crystal & space group & method & remark & formation energy [eV per atom] & measured \\
\hline
AgCu2Rh & No. 25 & r²SCAN & - & 0.19 & - \\
Cl3K2Na & No. 139 & r²SCAN & - & -2.16 & - \\
BaTiAs2S8 & P-3 & HSE06 & - & -0.73 & - \\
anorpiment (arsenic trisulfide) & - & r2SCAN+D3(BJ) & - & -0.23 & As2S3 (orpiment, P21/c): formation enthalpy = -96.2 kJ/mol (298.15 K) \\
BaP2Rh2 & No. 139 & PBEsol & - & -1.03 & - \\
Ba3O9Sn2Ti & No. 164 & SevenNet-l3i5 (machine-learned potential) & - & -2.49 & - \\
CsNaH2I4 & I422 & MS2 & doubtful: it includes the strain energy of another functional's geometry & -0.76 & - \\
Ag2Al2S3Se & No. 5 & SCAN & doubtful: it includes the strain energy of another functional's geometry & -0.88 & - \\
CuAu-ordered CuAlSe2 & P-4m2 & rev-vdW-DF2 & doubtful: it includes the strain energy of another functional's geometry & -0.54 & - \\
O6PdPt2Rh3 & No. 12 & r²SCAN & - & -0.72 & - \\
InNbO4 & C2/m & PBEsol & - & -2.30 & - \\
F6GaK2Li & No. 225 & MS2 & doubtful: it includes the strain energy of another functional's geometry & -2.78 & - \\
O6SeTe & No. 34 & r²SCAN & - & -0.58 & - \\
HNaTe & No. 11 & AM05 & - & -0.40 & - \\
CaIr3Sc2 & No. 123 & r²SCAN & - & -0.82 & - \\
Si3N & P6322 & LDA & - & 0.52 & - \\
Al4CuPd3Zr4 & No. 10 & PBEsol & - & -0.67 & - \\
PbSn4Te5 & No. 79 & LDA & doubtful: it includes the strain energy of another functional's geometry & -0.29 & - \\
AuCuGa2Se2Te2 & No. 5 & WC & doubtful: it includes the strain energy of another functional's geometry & -0.25 & - \\
Hg2MgSe2Te & No. 44 & HSE06 & - & -0.60 & - \\
As2Mg & No. 98 & HSE06 & doubtful: it includes the strain energy of another functional's geometry & -0.43 & - \\
Ag5Sn & No. 155 & LDA & doubtful: it includes the strain energy of another functional's geometry & 0.00 & - \\
GeNi2SiTi2 & No. 160 & LDA & - & -0.81 & - \\
CuKMgS2 & No. 13 & LDA & doubtful: it includes the strain energy of another functional's geometry & -1.07 & - \\
cobalt monoboride & No. 62 & TPSS & - & -0.43 & - \\
BaP2Ru2 & No. 139 & PET-OMAD-S (machine-learned potential) & - & -0.97 & - \\
Li2SSeTe2Tl2 & No. 5 & HSE06 & - & -0.63 & - \\
Zr4BN3 & Pm-3m & TM & - & -1.61 & - \\
Al5As2Ga2Sb5 & No. 160 & PBEsol & - & -0.18 & - \\
Ge3S5Se & Cm & r2SCAN+D3(BJ) & - & -0.32 & - \\
LuO4W & No. 65 & LDA & - & -2.96 & - \\
Mg2S2Se3Zn3 & No. 160 & r²SCAN & - & -1.14 & - \\